PBE+D3 run on magnesium silicon arsenide (MgSiAs2) [Pna21] finished: hole eff. mass (directional harmonic avg.) = 0.273 m₀
r2SCAN run on Sr2TiSnO6 [Amm2], on the lattice of Ba2TiSnO6 finished: hole eff. mass (directional harmonic avg.) = 1.216 m₀
PBE run on YLuO3 [P3m1], -3% biaxial strain in the (0001) plane finished: hole eff. mass (directional harmonic avg.) = 0.891 m₀, strain energy per atom = 23.27 meV atom⁻¹, average in-plane stress (tensile positive) = -9.349 GPa
r2SCAN+rVV10 run on Re2Se4Cl5 [P1] (remark: doubtful) finished: hole eff. mass (directional harmonic avg.) = 3.122 m₀
SCAN run on Na2LiS3 [Amm2] finished: hole eff. mass (directional harmonic avg.) = 0.926 m₀
r2SCAN run on Ag2YInSe4 [I-4] (remark: doubtful) finished: hole eff. mass (directional harmonic avg.) = 1.952 m₀
PBE+D3(BJ) run on AlB7As8 [Imm2] finished: hole eff. mass (directional harmonic avg.) = 0.699 m₀
GFN1-xTB (tight binding) run on TiSnPt2S8 [C2/m], +3.6% biaxial strain in the (001) plane, other dimensions held (remark: doubtful: it relaxed to a cell whose proportions differ from the given one's by over 8%) finished: hole eff. mass (directional harmonic avg.) = 0.942 m₀, strain energy per atom = 11.33 meV atom⁻¹, average in-plane stress (tensile positive) = 2.543 GPa